Calculated properties

bare Ir(111), Cl atom (bonded to 3 Ir of the surface) of the adsorbed product of the step HfCl4 → HfCl3* + Cl*, coverage 0.98 per nm²; r²SCAN+rVV10 (remark: the product may have lower forms); min. Cl-Ir bond length (to surface): 2.45 angstrom; longest adsorbate–surface Cl–Ir bond: 2.51 angstrom; vertical position with respect to the top non-H surface atom prior to adsorption: 1.9 angstrom